Simulation summary

Compound	Space group	Functional	Result
PaP₂ (protactinium phosphide)	P4/nmm	DFT-r2SCAN	nearest-neighbour P–P distance 2.73 Å; nearest-neighbour bond length d(Pa–P) 2.81 Å
hexagonal Y₂O₃	P3̄m1	DFT-r2SCAN	nearest-neighbour bond length d(Y–O) 2.20 Å